Computed values

[B2GP-PLYP-D3(BJ)//ωB97X-D3(BJ)] electron-impact dissociative attachment of POF gas forming PF and O⁻ (remark: not checked against measurements): thermodynamic threshold energy at 0 K = 5.55 eV
[r²SCAN+rVV10] amorphous Si3N4 with 4.3 NH2 and 4.3 NH per 100 Å² of surface, reaction N-H* + HfCl4 → N-HfCl3* + HCl at a full inhibitor layer of methanesulfonic acid (bound by MeSO3H + NH2* → CH3SO3* + NH3; 3.4 per nm²), simulation cell cross-section 1.16 nm² (remark: not checked against measurements; its edge-sharing tetrahedra may be unusually reactive; one patch of a glass that a learned potential made; the slab has a lower form): TS energy relative to separated reactants = 0.80 eV, activation energy from the adsorbed state = 2.21 eV, TS energy on the inhibited surface relative to that on the uninhibited surface, each at its best site = 2.09 eV, E(adsorbed products) − E(separated reactants) = -0.33 eV, ΔE_rxn (separated reactants → separated products) = -0.05 eV
[r²SCAN+rVV10] parallel bilayer of CdI2-type ZnCl2 on H-MoTe2 with its upper layer shifted 5/12 of the cell's long diagonal from AbA AbC stacking, sites lettered from the bottom, anions in capitals, strained to a common lattice, AbA BcA is at 1/3 (remark: not checked against measurements): energy with respect to AbA BcA stacking = 7.06 meV per unit cell, interlayer distance between facing atomic planes = 3.481 Å, electrostatic potential jump from the vacuum below to the vacuum above = 124.1 mV
[DFT (PBEsol)] Al3Lu [Pm-3m, cubic], V_Al (remark: the same calculation in r2SCAN missed its lab check on diffusion in compounds): effective formation energy at 300 °C and exact stoichiometry = 1.37 eV
[r²SCAN+rVV10] bare copper(111), reaction Hf(OtBu)4 → Hf(OtBu)3* + OtBu* (Hf(OtBu)4 = tetrakis(tert-butoxo)hafnium) at a full inhibitor layer of ethanol (bound by EtOH → C2H5O* + ½ H2; 4.7 per nm²), less one molecule per cell,, simulation cell cross-section 1.48 nm² (remark: not checked against measurements; a product has no bond to the surface, and might desorb; includes a rearrangement of the surface; the inhibitors move aside, over an unknown barrier): E(adsorbed products) − E(separated reactants) = -1.08 eV
[PBEsol ΔSCF on r²SCAN+rVV10 geometries] AlN(0001) with 0.75 ML NH2 and 0.25 ML NH3 together capping every top Al atom, surface N atom (bonded to 3 H and Al; donating 3 H bonds to N; level with the surface's top heavy atom; one of 3 alike) (remark: its lab check passed, but had no case like this; the slab has an unscreened polarization field): vacuum-referenced N 1s core-level binding energy calibrated against one experimental peak = 403.27 eV
[r²SCAN ΔSCF on r²SCAN+rVV10 geometries] a-InGaZnO4 with OH coverage of 6.9 nm⁻², Si atom (in C6H15O3Si; bonded to 3 O, and to O of the surface) of the adsorbed product of the step O-H* + Si(OEt)4 → O-Si(OEt)3* + EtOH, adsorbed at a surface density of 0.86 × 10¹⁴ per cm² (remark: not checked against measurements; one small patch, and a learned potential made the glass; the surface is metastable, as it has a lower form; the product may have lower forms): core-level Si 2p3/2 binding-energy shift (relative to Si bonded to 4 O in gaseous Si(OEt)4) = -0.67 eV, initial-state part of the Si 2p3/2 shift (relative to Si bonded to 4 O in gaseous Si(OEt)4) = 0.23 eV, final-state (screening) part of the Si 2p3/2 shift (relative to Si bonded to 4 O in gaseous Si(OEt)4) = -0.90 eV
[B2GP-PLYP-D3(BJ)//ωB97X-D3(BJ)] the gas-phase dissociation SbH2(SiH3) → SbH2 + SiH3 (remark: not checked against measurements): bond cleavage energy at 0 K = 2.44 eV